* Cu2SiSe3 (space group Cc), temperature: 300, mass of: Se, mass: 127.6: Boltzmann equation in r2SCAN, with Se's mass set to 127.6 r2SCAN Boltzmann-transport lattice thermal conductivity κ_lat at 300 K, averaged over x, y and z, with the mass of one element artificially changed 3.61 W/m-K, phonon thermal conductivity κph in the highest-κ direction at 300 K, from the Boltzmann equation with r2SCAN and a modified mass for one element 3.89 W/m-K, lattice thermal conductivity along the least conductive direction at 300 K (BTE, r2SCAN, one element's atomic mass modified) 3.36 W/m-K, ratio of maximum to minimum directional lattice thermal conductivity at 300 K from the Boltzmann transport equation with r2SCAN and an altered atomic mass for one element 1.16, κ_lat (avg., isotopically pure, 300 K, r2SCAN-BTE, mass of one element modified) 3.65 W/m-K, mean fractional linewidth ⟨Γ/ω⟩ at T = 300 K from the phonon BTE (r2SCAN, one element assigned a different mass) 2.63 %